Calculated properties

crystal & space group & system & method & remark & result & lab value \\
\hline
RhPd4Ni4 & - & (100) film, about 8 Å thick (on the ordered crystal's own axes), with Co for the outermost Ni & PBEsol & - & spin polarisation near the Fermi level -56.60 %; largest spin moment on one atom 2.100 μB & - \\
Ba2ZnO3 & C2/c & Fe substituting for Zn, 1 in 4 & TM & - & net spin moment of the cell 3.996 μB; largest spin moment on one atom 3.334 μB & - \\
Sc2Pd & Fd-3m & - & r2SCAN & - & formation energy -0.69 eV/atom & - \\
purple plague (AuAl2) & Fm-3m & Na substituting for Al, 1 in 32 & HSE06 & doubtful & substitution energy 1.42 eV & - \\
ordered Hf₀.₂₅Zr₀.₇₅N & P4/mmm, No. 123 & (110) face, film 6.8 angstroms in thickness & PET-OMAD-S (machine-learned potential) & - & surface energy 1.41 J/m2 & - \\
RhPd & - & (0001) film, about 9 Å thick ({0001} on the underlying hexagonal axes), with Au for the outermost Pd & PBEsol+SOC & - & work function 5.27 eV & - \\
ZrGe₂N₄ & I-42d, No. 122 & - & PBEsol & - & highest zone-centre vibration of the computed cell 791.4 cm⁻¹; hole mass (harmonic mean over directions) 0.766 m_e & - \\
YBiO₃ & R-3, No. 148 & (0001) face, film 14.8 angstroms in thickness & PBEsol & - & surface energy 1.13 J/m2 & - \\
ordered In₀.₁₂₅Ga₀.₆₂₅Al₀.₂₅N & C222, No. 21 & - & DD-RSH-CAM & - & calculated widest gap near the Fermi level 3.528 eV; calculated gap between filled and empty levels 3.528 eV & - \\
Li3IrO4 & P-1 & neutral O vacancy (next to 1 Ir and 5 Li), 32-atom cell & AM05 & doubtful: the moment doesn't fit the electron count, so bands are partly filled on this k-mesh & net spin moment of the cell 0.845 μB; largest spin moment on one atom 0.873 μB & - \\
NiCo₂Ge₂ & P-6m2, No. 187 & (11-20) face, film 3.9 angstroms in thickness & HSE06 & not the ground state & calculated band gap 0.00 eV & - \\
rocksalt CrN & Fm-3m, No. 225 & iridium-for-chromium substitution, on 1 of 16 sublattice sites & LDA & not the ground state; doubtful: it includes the strain energy of another functional's geometry & substitution energy 3.80 eV & - \\
Ta₄CoSi & I422, No. 97 & (100) face, film 12.2 angstroms in thickness & r2SCAN & - & work function 3.56 eV & - \\
φ-AgIn2 & I4/mcm & Ir substituting for Ag, 1 in 8 & HSE06 & - & density of states within about 0.4 eV of the Fermi level 0.339 states/eV per atom & - \\
ordered Mg₀.₂₅Hg₀.₇₅Se₀.₂₅Te₀.₇₅ & Pmm2, No. 25 & - & MACE-MPA-0 (machine-learned potential) & - & bulk modulus 36 GPa & - \\
MgAuCu₂ & I4/mmm, No. 139 & palladium-for-gold substitution, x_Pd = 11.1% & r2SCAN-L & - & density of states within about 0.4 eV of the Fermi level 0.293 states/eV per atom & - \\
BeSiSb₂ & I-42d, No. 122 & aluminum-for-silicon substitution, on 1 of 8 sublattice sites & PBEsol & - & substitution energy -0.16 eV & - \\
Mg7InCu2Ga2 & I212121 & far pair & r2SCAN & doubtful: the cell, or its vacuum, may be too small for this result & interaction energy of the pair (negative for attraction) 0.111 eV & - \\
CuNiIrS₄ & Imma, No. 74 & rhodium-for-iridium substitution, on 1 of 4 sublattice sites & PBEsol+DMFT & - & largest lasting moment of a d shell in the paramagnet 0.145 μB; largest instantaneous moment of a d shell 1.190 μB & - \\
CuSiO₃ & Pmma, No. 51 & scandium-for-copper substitution, x_Sc = 8.33% & r2SCAN+D3(BJ) & not the ground state & lattice constant a 8.695 Å; lattice constant b 2.822 Å; lattice constant c 4.655 Å; mean distance from the doped site to its 4 nearest neighbours 2.003 Å; change in volume per atom 1.580 % & - \\
ordered Cs₀.₂₅K₀.₇₅Au & Im-3m, No. 229 & - & PBEsol & - & formation energy -0.11 eV/atom & - \\
HfPd₉Sn₂ & P4/mmm, No. 123 & - & mBEEF & - & density of states within about 0.4 eV of the Fermi level 0.257 states/eV per atom & - \\
Ti2RuNi2Al5 & P4/mmm & - & SevenNet-0 (machine-learned potential) & - & formation energy -0.62 eV/atom & - \\
ZrPt₈ & I4/mmm, No. 139 & (100) face, film 8.4 angstroms in thickness & vdW-DF3-opt1 & doubtful & density of states within about 0.2 eV of the Fermi level 1.241 states/eV per atom & - \\
Cr₃Rh₅ & Amm2, No. 38 & - & PBEsol+DMFT & - & calculated band gap 0.00 eV & - \\
PrSF & P4/nmm & O substituting for F, 12.5% O & HSE06 & - & calculated widest gap near the Fermi level 1.894 eV; calculated gap between filled and empty levels 0.000 eV & undoped PrSF (tetragonal, PbFCl type, P4/nmm): optical gap 2.6 eV (diffuse reflectance) \\
Mn2Bi3 & - & (0001) film, about 9 Å thick, with Ti for the outermost Mn & r2SCAN & doubtful & density of states within about 0.2 eV of the Fermi level 0.544 states/eV per atom; spin polarisation near the Fermi level -28.71 %; largest spin moment on one atom 3.523 μB & - \\
Ge5Si2C9 & P1 & Sb substituting for Ge (site 2 of 5), 1 in 15 & PBEsol & - & density of states within about 0.4 eV of the Fermi level 0.161 states/eV per atom & - \\
Y₃PS₂ & P-3m1, No. 164 & neutral phosphorus self-interstitial, 24-atom supercell & MS-B86bl & - & density of states within about 0.4 eV of the Fermi level 0.253 states/eV per atom & - \\
LaAuZn2Ge & I4mm & - & r2SCAN & - & lattice constant a 4.269 Å; lattice constant c 11.06 Å; density 8.881 g/cm³; mean distance to the nearest neighbour 2.704 Å; shortest distance between two atoms 2.563 Å & - \\
Y8Sn5Bi & I-4 & - & r2SCAN & - & density of states within about 0.4 eV of the Fermi level 0.652 states/eV per atom & - \\
antiferroelectric NaCN & - & (001) face, film 19.4 angstroms in thickness & HISS & doubtful: it includes the strain energy of another functional's geometry & surface energy 0.45 J/m2 & - \\